## V_O filled by one H in low-density amorphous InGaZnO4 (mass density 4.75 g/cm³), H attached to both Ga (1.63 Å) and In (2.15 Å), 2.79 Å from the closest O, charge state q = +1
r²SCAN results
remark: a learned potential made the glass; this method's wavenumbers just missed their lab check
highest harmonic wavenumber of H: 1645 cm-1
Bader charge of H: -0.47 e